Calculated properties

Calculations on Ga on Zr's site in PbZrO3 (space group Pbam) (in the growth that favours it most, with chemical potentials relative to the elements of -3.57 eV for Ga and -9.04 eV for Zr) with r²SCAN with HSE06 band edges (remark: not checked against measurements) yield a formation energy with Fermi level at valence band top (charge -1) of 1.98 eV and a formation energy with Fermi level in mid gap of 0.05 eV.

Calculations on the band of the symmetric N-H stretch of weakly hydrogen-bonded NH2 bonded to Si (3 modes per cell) at the reacting site before the step N-H* + Mo(NtBu)2(NMe2)2 → N-Mo(NtBu)2(NMe2)* + HNMe2 on β-Si3N4(0001) with 6.0 NH2 and 6.0 NH per nm² (1.5 nm² cell) with r²SCAN+rVV10 (remark: such values missed their lab check in r2SCAN+rVV10) yield a harmonic wavenumber (intensity-weighted mean) of 3498 cm-1 and a harmonic wavenumber with D in place of H of 2529 cm-1.

With r2SCAN, we obtain for one additional Ar atom incorporated in an amorphous W2N matrix (in one cell, at the most stable site, with nearby atoms W 2.63, N 2.65, N 2.70, N 2.70, N 2.77, N 2.80, N 2.85, W 3.04, W 3.09, W 3.26, W 3.30, W 3.32, W 3.33 Å away, without zero-point energy) (remark: not checked against measurements; a site's energy may be too low, if the glass itself settled; a most stable site has a host atom moved to another place, and a lower one may have been missed; a learned potential made the glass) a solution energy at the most stable site (per atom, from Ar gas) of 3.81 eV.

With r²SCAN with half a core hole, we obtain for an O atom (neighbours Ga at 1.79 Å (which has 4 O), Ga at 1.88 Å (5 O), Ga at 2.21 Å (5 O); 3.57 Å from the defect) at an O vacancy (charge +2; the missing O was bonded to 1 In, 2 Ga and 1 Zn; nearest metals In at 2.4 Å, Ga at 2.5 Å, Zn at 2.7 Å, Ga at 2.8 Å and Zn at 3.2 Å) in amorphous indium gallium zinc oxide with an atomic ratio of In:Ga:Zn = 1:4:1 (1 eV broadening, energies calibrated against the measured ZnO peak) (remark: such values missed their lab check; a learned potential made the glass; includes a lasting rearrangement of the glass) an onset of the O K-edge absorption (where the cross-section reaches 0.25 Mb) of 532.21 eV, a centroid of the O K-edge absorption (over 528 to 548 eV) of 539.01 eV, a peak energy of the O K-edge absorption (1st of 4 peaks) of 534.3 eV, a peak energy of the O K-edge absorption (2nd of 4 peaks) of 538.5 eV, a peak energy of the O K-edge absorption (3rd of 4 peaks) of 542.0 eV and a peak energy of the O K-edge absorption (4th of 4 peaks) of 547.1 eV.

Calculations on the band of the umbrella of CH3 bonded to N (4 modes per cell) at the reacting site after the step O-Mo(NMe2)3* → O-MoH(NMe2)2* + MeN=CH2 (earlier: Mo(NMe2)4 binds at O-H and loses NMe2 as HNMe2) on α-cristobalite SiO2(101) with 4.9 single silanols per nm² (1.6 nm² cell) with r²SCAN+rVV10 (remark: such values missed their lab check in r2SCAN+rVV10; the product may have lower forms) yield a harmonic wavenumber (intensity-weighted mean) of 1430 cm-1 and a harmonic wavenumber with D in place of H of 1081 cm-1.

Calculations on a nitrogen dangling bond with three Ga neighbours plus an added Cl atom, near the interface of Si3N4 grown on the polar faces of Al0.25Ga0.75N (d = 1.0 Å into Al0.25Ga0.75N, interface 2: N-polar Al0.25Ga0.75N(000-1)/Si3N4) with r2SCAN (remark: one site in one model; a metastable level in HSE06; a lower structure may be missing; the passivant doesn't stay bonded at the defect; the defect moves or rebonds away from this site; the same calculation in HSE06 missed its lab check) yield a transition level above valence band of Al0.25Ga0.75N (-1/-2) of 1.20 eV.

With r²SCAN+rVV10, we obtain for adsorbed XeF2 on rutile SnO2(110) after fluorination to 4.7 terminal plus 4.7 bridging F per nm² (non-dissociative adsorption, θ = 0.78 nm⁻²) a net Bader charge on the adsorbate of 0.02 e and a vacuum level shift on adsorption of -0.21 eV.

Calculations on W (space group Pm-3n) (A15, [100](011) shear, all other σij = 0) with RPBE (remark: the same calculation in r2SCAN missed its lab check) yield an ideal shear strength (first peak of the true stress) of 19.1 GPa.